DFT results

crystal	space group	theory	bulk modulus [GPa]
ordered Hf$_{0.5}$Zr$_{0.5}$N	P$\bar{6}$m2	PET-OMAD-S (machine-learned potential)	236
Ce$_{2}$AsO$_{2}$	I4/mmm	SevenNet-0 (machine-learned potential)	82
TiPd$_{3}$Al$_{2}$	P$\bar{3}$m1	PET-OMat-S (machine-learned potential)	148
W$_{3}$AlC$_{2}$	P6$_{3}$/mmc	PET-OMat-S (machine-learned potential)	231
Ga$_{4}$AlPAs$_{4}$	R3m	SevenNet-0+D3(BJ) (machine-learned potential)	69
cubic CsSnI$_{3}$	-	PBE	15
ScBN$_{2}$	P4/mmm	PET-OMAD-S (machine-learned potential)	233
GeTi$_{2}$O$_{6}$	C2	PBE	10